DFT results

L21 GaHfPd$_2$ / r2SCAN meta-GGA / energy of formation -0.75 eV/atom